DFT results

At the DFT-PBEsol level, diffusion of the pair of substitutional Al and a vacancy on Si sites along the (112)[1-10] symmetric tilt grain boundary in C11b WSi2 (remark: not checked against measurements) shows a defect segregation energy, E<sub>seg</sub>, from the WSi<sub>2</sub> bulk to the boundary (negative for attraction) of -1.76 eV.